DFT results

transition-state theory on ωB97M-V//r²SCAN+rVV10 run on OH-terminated amorphous SiO2 (4.1 groups/nm²) with Mo(CO)5* from Mo(CO)6 adsorption (CO given off as the byproduct), reaction Mo(CO)5* + H2 → Mo(CO)4(H2)* + CO, 1.45 nm² supercell, gas pressure 10 Pa (remark: not checked against measurements; a higher saddle may lie on the way; an unconfirmed saddle; from a constrained structure, not a true saddle; one patch of a glass that a learned potential made; the slab has a lower form) finished: log10 of the net rate per site in s⁻¹, ignoring competing reactions (150 °C) = -8.1, log10 of the net rate per site in s⁻¹, ignoring competing reactions (250 °C) = -5.8, log10 of the net rate per site in s⁻¹, ignoring competing reactions (350 °C) = -4.3, log10 of the net rate per site in s⁻¹, ignoring competing reactions (450 °C) = -3.1